compound & case & theory & remark & result \\
\hline
amorphous SiO$_{2}$ surface bearing 4.1 OH groups per nm² & reaction O-H* + MoOF4 → O-MoOF3* + HF at a full inhibitor layer of acetic acid (bound by AcOH + OH* → C2H3O2* + H2O; 3.4 per nm²), 1.45 nm² cell, gas at 10 Pa & transition-state theory on r2SCAN+rVV10 & not checked against measurements; one patch of a glass that a learned potential made; the slab has a lower form; with estimated vibrations & log10 of the prefactor of the reaction from the adsorbed state in s⁻¹ at 400 °C 13.2; log10(k/s⁻¹) from the adsorbed state at 400 °C -0.2 \\
Ru(0001) (clean surface) & reaction aniline → C6H6N* + H* (by C-H scission), 1.01 nm² cell, gas at 10 Pa & transition-state theory on r2SCAN+rVV10 & this method missed its lab check on sticking probabilities & log10 of the prefactor of the reaction from the adsorbed state in s⁻¹ at 250 °C 13.1; log10(k/s⁻¹) from the adsorbed state at 250 °C 5.4 \\
W(110) (clean surface) & reaction [C4H12NSi]* + HfCp(NMe2)3 → NMe2* + [C4H12NSi]Hf(C5H5)(NMe2)2* (HfCp(NMe2)3 = (cyclopentadienyl)tris(dimethylamido)hafnium) at a full inhibitor layer of bis(dimethylamino)dimethylsilane (bound by SiMe2(NMe2)2 → SiC4H12N* + C2H6N*; 1.3 per nm²), 1.48 nm² cell, gas at 10 Pa & transition-state theory on r2SCAN+rVV10 & not checked against measurements; from a constrained structure, not a true saddle; with estimated vibrations & log10 of the prefactor of the reaction from the adsorbed state in s⁻¹ at 250 °C 8.2; log10(k/s⁻¹) from the adsorbed state at 250 °C -28.3 \\
amorphous Si$_{3}$N$_{4}$ surface with 4.3 NH$_{2}$ nm⁻² and 4.3 NH nm⁻² & reaction [C11H19O2]* + Hf(NMe2)4 → NMe2* + [C11H19O2]Hf(NMe2)3 (Hf(NMe2)4 = tetrakis(dimethylamido)hafnium) at a full inhibitor layer of 2,2,6,6-tetramethyl-3,5-heptanedione (enol) (bound by Hthd + NH2* → C11H19O2* + NH3; 1.7 per nm²), 1.16 nm² cell, gas at 10 Pa & transition-state theory on r2SCAN+rVV10 & not checked against measurements; from a constrained structure, not a true saddle; its edge-sharing tetrahedra may be unusually reactive; one patch of a glass that a learned potential made; the slab has a lower form; with estimated vibrations & log10 of the prefactor of the reaction from the adsorbed state in s⁻¹ at 250 °C 8.6; log10(k/s⁻¹) from the adsorbed state at 250 °C -58.7 \\